DFT results

Formula  Symmetry  System  Functional  Remark  Result
tetragonal Ti5Zn4Al  P4/mmm  (110) face, 4.0 Å film  GGA-PBEsol  -  average nearest-neighbor distance 2.652 Å; film thickness t from the outermost nuclear positions 1.977 Å; shortest nearest-neighbor distance 2.640 Å
BaTiO3  C2221  S substituting for O (site 3 of 5), 1 in 18  GGA-PBEsol  -  ΔE_sub 3.42 eV
monoclinic InAl3B4As8  Cm  V_As (q = 0) center (site 1 of 8), 48-atom cell, from the pure elements  r²SCAN  -  defect formation enthalpy ΔH_f 1.63 eV
orthorhombic AgCuIn2Bi2  F222  -  r²SCAN  -  density of states N(E) averaged over approximately E_F ± 0.2 eV 0.372 states/eV per atom
cubic Mg3CdSe4  P-43m  -  r²SCAN  -  harmonic average of the effective mass of holes over crystal directions 0.493 m_e; energy relative to the composition-weighted average of CdSe and MgSe in their F-43m forms 0.910 meV per atom
monoclinic KPO2H2  C2/c  V_O (q = 0) center, 24-atom cell, from the pure elements  LDA  doubtful: it includes the strain energy of another functional's geometry  defect formation enthalpy ΔH_f 4.38 eV
La2YLuO6  P21/c  Mg substituting for Lu, 1 in 4  GGA-PBEsol  -  ΔE_sub 4.64 eV
monoclinic Pb2Si5Ge3O18  Pm  -  MACE-MPA-0 (machine-learned potential)  doubtful: the cell and its end members may not have kept one structure  energy relative to the composition-weighted average of PbSi4O9 and PbGe4O9 in their P-6c2 forms 20.08 meV per atom
rhombohedral In4GaAs5  R3m  -  GGA-PBEsol  -  elastic stiffness constant C44 24.89 GPa; Hill-averaged Poisson ratio 0.291; empirical-model Hv 4.212 GPa; polycrystalline longitudinal elastic wave velocity v_l 4.136 km s⁻¹; shear sound speed (polycrystalline) 2.246 km s⁻¹; Debye temperature (elastic) 248.3 K
CaPdSeO6  P312  (11-20) surface, 7.5 Å film  MACE-MPA-0 (machine-learned potential)  -  specific surface energy 0.99 J/m^2
NaLiZnSe2  C2/m  -  optB88-vdW  -  theoretical band gap E_g 1.67 eV
tetragonal CdF2  P42/mnm  Zn_Cd center, 1 in 8  r2SCAN+SOC  -  ΔE_sub -0.28 eV
monoclinic Rh4NiZn  C2/m  (010) face, 11.8 Å film  GGA-PBEsol  -  density of states N(E) averaged over approximately E_F ± 0.2 eV 1.631 states/eV per atom
Ca2RuIrSn4  Amm2  Hf substituting for Ca (next to 3 Ir and 10 Sn), 1 in 8  GGA-PBEsol  -  ΔE_sub 1.00 eV
V8AlGe2  C2/m  -  GGA-PBEsol  -  V/N 13.3 Å³/atom
InGa5TeSe5  -  neutral Se vacancy (site 1 of 5) in a sheet, 36-atom cell  r²SCAN  doubtful  conduction band minimum below the vacuum level 4.60 eV
orthorhombic Ba3Pb5  Cmcm  Ag_Pb center (11-fold site), 1 in 20  vdW-DF3-opt1  -  density of states N(E) averaged over approximately E_F ± 0.4 eV 0.550 states/eV per atom
monoclinic PbCdBr2I2  C2/m  2D slab, 4 layers  HSE06+D3(BJ)  -  conduction band minimum below the vacuum level 3.53 eV
tetragonal RaSr2F6  I4/mmm  H_i (q = 0) center, 36-atom cell  r2SCAN+D4  -  net spin magnetization integrated over the cell 1 Bohr magnetons; maximum local spin moment 0.834 Bohr magnetons
wolframite-type GaTaO4  P2/c  Bi substituting for Ta, 1 in 8  HSE06  doubtful: it includes the strain energy of another functional's geometry  ΔE_sub 8.29 eV
tetragonal ScCuOS  P4/nmm  (100) face, 12.6 Å film  LDA  -  conduction band minimum below the vacuum level 3.31 eV
cubic AgAuPdSn  F-43m  (110) face, 18.4 Å film  r²SCAN  -  workfunction 4.53 eV
tetragonal Sr2Pt3AuSi4  P-4m2  Pt_Au (q = 0) center, 40-atom cell, from the pure elements  HSE06  doubtful: it includes the strain energy of another functional's geometry  defect formation enthalpy ΔH_f -1.40 eV
NaBa3Ru2O9  P-3m1  neutral Na-on-Ba antisite (site 1 of 2), 30-atom cell, from the pure elements  GGA-PBEsol  -  defect formation enthalpy ΔH_f 3.97 eV